Zn₂SSe [Ima2] was studied in AM05, where its ΔE relative to the P-4m2 configuration equals 1.431 meV per atom.